formula	space group	case	method	remark	result
the reaction HF* → F* + H* on Mo(110) precovered with 7.1 F per nm²	-	1.12 nm² cell	harmonic transition-state theory on RPBE//rev-vdW-DF2	the layer rearranges into a higher form than its reference, and a lower one may exist	log10(k_rev/s⁻¹) at 300 °C, per site at unit coverages 0.2
a-InGaZnO4 cooled at a rate of 270 × 10¹² K/s	-	In atom (bonded to 5 O; to 6 O without the defect; 2.58 Å from the defect) at an O vacancy holding one H (charge +1; as H on metal; the missing O was bonded to 2 In and 1 Ga; nearest metals Ga at 1.9 Å, In at 2.3 Å, In at 2.6 Å, Zn at 2.8 Å and In at 3.1 Å)	r²SCAN	such values missed their lab check, which had only other elements; a learned potential made the glass	C_Q(¹¹⁵In) 275 MHz; EFG asymmetry parameter η 0.84
second transition state in the aqueous cleavage of the Si-N bond of Si(NH2)3-NH2 (a cluster model of silicon nitride) by HO2⁻ (keeping its O-O bond)	-	3 further explicit waters, etchant at 1 mol/L, associative path; at this point: H transfer	ωB97M-V/SMD//B3LYP-D4	-	Wiberg bond index of the Si–N bond to the leaving group 0.70; IAO charge on the central Si atom 1.69 e; leaving N atom charge (IAO) -1.00 e
wurtzite AlN with Mg on 16.7% of the cation sites and Zr on 16.7% of the cation sites	-	(0001) film at -3% biaxial strain, one quasi-random Al32Mg8Zr8N48 cell	r2SCAN+rVV10	-	V/N_cation 22.20 Å³; axial ratio 1.647; average internal structural parameter u 0.3778; average in-plane stress (positive = tensile, negative = compressive) -10.8 GPa
InAl7N8	Cm	Bi on Al's site, an ordered alloy, on the 2a site with 4 N neighbours at a mean 1.91 Å	DD-RSH-CAM	-	highest thermodynamically stable charge state 2 e
Ru(0001) (clean surface)	-	tricarbonyl(trimethylenemethane)ruthenium adsorbed on a full inhibitor layer of benzenethiol (bound by PhSH → C6H5* + S* + ½ H2; 1.9 per nm²), less one molecule per cell,, surface cell area 1.57 nm², p = 10 Pa	transition-state theory on rev-vdW-DF2//r2SCAN+rVV10	not checked against measurements; with estimated vibrations	common logarithm of the fraction of sites occupied by the intact molecule at equilibrium at 250 °C, disregarding reactions 0.0
bare TiN (100) substrate	-	O atom (in C5H2F5O2; bonded to H and C, and to Ti of the surface; donating an H bond to O) of reacted hexafluoroacetylacetone (enol) (split into C5H2F5O2 (on Ti) and F (on Ti)), coverage = 0.86/nm2	RPBE ΔSCF on r2SCAN+rVV10 geometries	its lab check passed, but had no case like this; other products may be lower	O 1s core-level binding energy relative to E_F (calibrated against one experimental peak) 533.95 eV
amorphous SiO2 with 4.1 OH/nm²	-	gain peak (mostly the antisymmetric C-H stretch of CH3 bonded to N; the higher in wavenumber of 2 such) in the infrared difference spectrum (after less before, reacting groups only, field normal to the surface, 20 cm-1 line width) of the step O-H* + O-Hf(NEtMe)3* → (O)2Hf(NEtMe)2* + HNEtMe (earlier: Hf(NEtMe)4 binds at O-H and loses NEtMe as HNEtMe), cell area 1.5 nm²	r2SCAN+rVV10	not checked against measurements; one small patch, and a learned potential made the glass; the product may have lower forms	IR intensity gain per cell, expressed as a single line of equal peak height 16 km/mol
amorphous In-Ga-Zn oxide (In:Ga:Zn = 2:1:1)	-	O atom (bonded to 2 In and 2 Zn; 3.24 Å from the defect) at interstitial H (charge -1; as H on metal; nearest metals Ga at 1.8 Å, In at 2.0 Å, Zn at 2.5 Å, In at 3.1 Å and Ga at 3.2 Å)	HSE06 on r2SCAN geometries	such values missed their lab check; a learned potential made the glass; usually not the lowest form at this charge; the sign means little, as η is near 1	¹⁷O quadrupole coupling C_Q (eQV_zz/h) -1.90 MHz
m-zirconia	-	H(i)–V(Zr) pair, charge -3, atom: O with 3 Zr at 2.04 to 2.17 Å, 2.4 Å from the defect	r²SCAN	-	ground-state Bader charge of O -1.30 e; Δq_Bader(O) relative to the pristine bulk 0.06 e
Al substituting for Co at the coincidence interface of Si-terminated CoSi2(111) with N-terminated WC-type TaN(0001)	-	interfacial solute density of one atom per 0.86 nm², 7:12 surface cells in coincidence at 10.9°, TaN side strained by -2.2% and -2.2%	RPBE	not checked against measurements; an idealized interface, with no sites tried inside the TaN; a lower structure may exist; the clean interface may be only metastable	energy change on moving the solute from a substitutional site in bulk CoSi2 to the most stable segregation site -2.13 eV
amorphous In-Zn oxide (In:Zn = 1:3)	-	In atom (bonded to 5 O; 3.14 Å from the defect) at an O vacancy holding one H (charge +1; as H on metal; the missing O was bonded to 1 In and 3 Zn; nearest metals In at 1.9 Å, Zn at 2.0 Å, Zn at 2.0 Å, Zn at 2.3 Å and Zn at 3.4 Å)	r²SCAN	not checked against measurements; a learned potential made the glass; includes a lasting rearrangement of the glass; without the cell's charged background, about 0.2 eV higher per unit of positive charge; with the core hole its sign may differ	In 1s XPS binding energy shift (initial-state approximation) referenced to the mean of all In sites in the defect-free film 0.03 eV; change in the atom's initial-state In 1s binding energy on introducing the defect -0.10 eV
IrAl	No. 221	freestanding 0.64 nm thick membrane with (110) surface orientation, made, thickness: 3 atomic layers, top-side adsorbate: ordered O at 7.9 atoms/nm², temperature: 300 K, transport direction: [1-10]	PBEsol on rescaled r2SCAN geometries	not checked against measurements	ballistic conductance per unit width 3.94 G₀/nm; ballistic conductance per unit area 0.481 ×10¹⁵ S/m²; ballistic conductance per unit area relative to bulk 1.50; σ/σ_bulk (same constant τ) 0.633; ballistic conductance relative to the clean film along the same crystal direction 0.557
amorphous InGaZnO_x (In/Ga/Zn molar ratio 2/3/1)	-	H atom (of a hydroxyl; nearest O at 0.969 and 2.25 Å; its O has Ga at 2.01 Å (which has 5 O), Ga at 2.10 Å (5 O), Ga at 2.17 Å (5 O)) at an O vacancy holding two H (charge +2; as one H on metal and a hydroxyl; the missing O was bonded to 1 In and 2 Ga; nearest metals Ga at 2.0 Å, In at 2.0 Å, Ga at 2.5 Å, Zn at 3.5 Å and Ga at 3.5 Å)	r²SCAN	such values missed their lab check, which had only other elements; a learned potential made the glass	²H quadrupole coupling constant C_Q 0.287 MHz; EFG asymmetry parameter η 0.03
corundum (alumina)	-	Be(Al), using elemental reference phases for the atomic chemical potentials	r2SCAN with HSE06 band edges	not checked against measurements	defect formation enthalpy with the Fermi energy at midgap 1.91 eV; stable charge state q at midgap E_F -1 e
SiI2 adsorbed on Si-terminated IrSi(011) (axes b < a < c)	-	-	rev-vdW-DF2	-	adsorption-induced change in zero-point energy 0.04 eV; net QTAIM charge on the adsorbate 0.51 e; work-function difference between the surface with and without the adsorbate, one adsorbate per 1.57 nm² -0.11 eV; ω_max of the adsorbate (harmonic) 427 cm⁻¹
V2GeC MAX phase	-	r2SCAN lattice parameters and atomic positions	LAK	-	Sharvin conductance per unit area through the (0001) plane 0.679 ×10¹⁵ S/m²; Sharvin conductance per unit area through the (10-10) plane 0.615 ×10¹⁵ S/m²; Sharvin conductance per unit area through the (11-20) plane 0.607 ×10¹⁵ S/m²; Sharvin conductance per unit area through the (10-11) plane 0.615 ×10¹⁵ S/m²
wet-chemical oxidation of the germanium–silicon bond in Ge(SiH3)(OH)2–SiH3 (SiGe cluster model) by aqueous peracetic acid	-	3 additional explicit water molecules, 1 M etchant, stepwise oxidation	ωB97M-V/SMD//B3LYP-D4	this method missed its lab check	Gibbs free energy of the reactant complex relative to the separated reactants at 25 °C 17.6 kJ/mol; Gibbs free energy of the first transition state (Ge-O bond formation and 3 H transfers) relative to the separated reactants at 25 °C 68.6 kJ/mol; Gibbs free energy of the first intermediate (adduct) relative to the separated reactants at 25 °C 24.4 kJ/mol; Gibbs energy of the second transition state relative to the separated reactants (Si-O forms and Ge-O breaks, 25 °C) 74.3 kJ/mol; Gibbs energy of the second intermediate relative to the separated reactants (with the bond whole, 25 °C) 60.4 kJ/mol; Gibbs energy of the third transition state relative to the separated reactants (Ge-O forms, Ge-Si breaks, O-O breaks and 2 H transfers, 25 °C) 70.3 kJ/mol
4H-silicon carbide	-	O(i), 4H polytype, charge +1, spin 1/2, about Cs symmetry, nucleus: C with 4 Si at 1.87 to 1.90 Å, 3.01 Å from the atom with the most spin, mean of 2 alike	PBEsol on HSE06 geometries	-	¹³C Fermi contact term a 16.1 MHz; ¹³C anisotropic hyperfine parameter b (A∥ = a + 2b) 3.03 MHz; N↑ − N↓ in the atom's Voronoi cell 0.027 electrons
a-Ga-Zn-O (cation ratio Ga:Zn = 2:1)	-	O atom (neighbours Ga at 1.85 Å (which has 4 O), Ga at 1.92 Å (4 O), Ga at 1.96 Å (5 O); 2.21 Å from the defect) at an O vacancy (charge +2; the missing O was bonded to 3 Ga; nearest metals Ga at 2.0 Å, Ga at 2.2 Å, Ga at 2.4 Å, Zn at 3.1 Å and Ga at 3.1 Å)	HSE06 ΔSCF on r2SCAN geometries	not checked against measurements; a learned potential made the glass; without the cell's charged background, about 0.2 eV higher per unit of positive charge	O 1s chemical shift in binding energy, referenced to the average of all O sites in the defect-free film 1.12 eV
the reaction SiH2F* → SiH2* + F* on W(110)	-	-	r2SCAN+rVV10//rev-vdW-DF2	the same calculation in rev-vdW-DF2 missed its lab check	forward barrier E_a,fwd, referenced to the adsorbed reactant 0.80 eV
gaseous ClCO	-	name: chloroformyl radical	binary-encounter-Bethe (BEB) theory on Hartree-Fock orbitals with an ωB97M-V threshold	not checked against measurements	Maxwellian EII rate coefficient at kT_e = 2 eV 7.2e-17 m³/s; Maxwellian EII rate coefficient at kT_e = 3 eV 6.9e-16 m³/s; Maxwellian EII rate coefficient at kT_e = 5 eV 5.4e-15 m³/s; Maxwellian EII rate coefficient at kT_e = 10 eV 3.2e-14 m³/s
short-circuited Pt(111)/wurtzite Al0.67Sc0.33N(0001)/Pt(111) capacitor	-	8 cation planes thick, ordered alloy with zigzag chains of the rarer cation, fcc Pt strained to fit the film, abrupt single-domain model, with 1/3 N removed and 1/3 O added for each outermost cation at its top interface	RPBE on r2SCAN+rVV10 geometries	not checked against measurements	difference in average electron barrier height of the two interfaces (polarization up minus down) -0.45 eV; energy asymmetry between the polar states, E(P_up) − E(P_down) 0.10 J m-2
gaseous AlMe3(NHMe2)	-	name: (dimethylamine)trimethylaluminium	ωB97M-V without VV10//ωB97X-D3(BJ)	not checked against measurements	isotropic static electronic polarizability 15.1 Å³
an antiparallel bilayer of GaSe-type AlS on H-MoTe2 in AbA CbbC stacking	-	sites lettered from the bottom, anions in capitals, strained to a common lattice	LDA	not checked against measurements	energy relative to AbA BaaB stacking 21.25 meV per unit cell; interlayer separation measured between the facing planes of atoms 3.331 Å; dipole potential step (upper vacuum relative to lower vacuum) 78.2 mV; ω_shear (rigid layers) 13.9 cm⁻¹; LB mode frequency (rigid-layer approximation) 29.0 cm⁻¹
adsorbate-free CuO(111)	-	top Cu atom (originally bonded to 3 O) carrying 1 HCOO (the surface has 1 H on its O atoms), 1.39 nm² surface cell	r2SCAN+rVV10	r2SCAN+rVV10 distorts this crystal's cell	QTAIM charge of the Cu atom 1.11 e; total ligand charge by Bader partitioning -0.65 e; outward displacement of the Cu atom 0.14 Å; minimum bond length of the Cu atom to the surface 1.92 Å; number of bonds anchoring the copper atom to the surface that remain 3
bulk crystalline CoCl2	R-3m	etch reaction CoCl2(s) + HBr(g) → CoClBr(g) + HCl(g)	RPBE//r2SCAN+rVV10	only r2SCAN+rVV10 has a lab check's verdict	energy of the overall reaction per atom removed 0.63 eV
a free-standing (101) film of 6 cation layers cut from rutile (P42/mnm) TiO2	-	2×1 cell, with 2 HF taken up on each face per 50 Å² cell	PBEsol on r2SCAN+rVV10 geometries	not checked against measurements	surface formation energy (mean of both faces, relative to the crystal and free HF at 0 K) 0.0 J m-2; E_ads per HF on the clean slab (negative if exothermic) -1.812 eV
gaseous Mo(NH2)4	-	name: tetraamidomolybdenum	ωB97M-V//ωB97X-D3(BJ)	not checked against measurements; a ground state's spin is unsure	adiabatic electron affinity 0.12 eV; vertical photodetachment energy of the anion 0.90 eV
antipolar orthorhombic HfO2 (space group Pbca) with substitutional tungsten at 6.25% of cation sites and charge-compensating vacancies at 3.12% of cation sites	-	fully relaxed, single Hf29W2O64 SQS	HSE06 on r2SCAN+rVV10 geometries	not checked against measurements	computed energy band gap (counting any defect levels) 4.0 eV
diamond cubic Si	Fd-3m	Pd on Si's site, charge -1, spin 1/2, about C1 symmetry, nucleus: Si with 3 Si at 2.34 to 2.37 Å and 1 Pd at 2.35 Å, 2.35 Å from the atom with the most spin	PBEsol on HSE06 geometries	not the lowest state that a search found; the ground state is unsure; rough, as it's sensitive to the k-mesh; the isotropic part lacks core polarization	isotropic hyperfine interaction with the ²⁹Si nucleus -65.1 MHz; anisotropic HF interaction constant b for ²⁹Si (defined by A∥ = a + 2b) -13.4 MHz
an isolated pair of neutral Se and Ta atoms	-	lowest electronic state found, relative to the separate atoms	scalar-relativistic ωB97M-V	not checked against measurements; lacks spin-orbit coupling, which matters here	E_int at R = 1 Å 193.7 eV; E_int at R = 1.1 Å 123.8 eV; E_int at R = 1.2 Å 80.03 eV; E_int at R = 1.3 Å 51.18 eV; E_int at R = 1.4 Å 32.18 eV; E_int at R = 1.5 Å 18.90 eV